DFT results

Within r²SCAN+rVV10, F$_6$In$_2$Si [No. 12] is found to have an atomic volume of 15 Å^3/atom.
Li$_2$O$_{15}$Si$_7$ [No. 39] was studied in r²SCAN+rVV10, where its atomic volume equals 13 Å^3/atom.